Calculated properties

At the hybrid DFT (HSE06) level, NiCu3 (Pmm2) (on the lattice of AuCu3) shows a calculated energy gap of 0.0 eV. When unstrained Cu0.75Ni0.25 (alloy, Fm-3m) is measured, the band gap is 0 eV (metallic, no gap).

According to PET-MAD-S 1.6 (machine-learned potential), Mg3AlB8 (P6/mmm) has a volume of 9 Å³ per atom.

According to HSE06+D3, Sb₂STe₂ (P2/m, #10) (uniaxial [010] strain of +1%) has a calculated min. direct gap of 0.598 eV, a median ħω of optical transitions of 2.297 eV, a total energy per atom referenced to zero strain of 0.592 meV/atom and a uniaxial stress σ (positive in tension) of 0.637 GPa.

According to SCAN, As₂SO₂ (P1, #1) (P1 ordering, 56% unlike pairs) (remark: doubtful: it includes the strain energy of another functional's geometry) has a formation enthalpy of -0.9 eV atom⁻¹.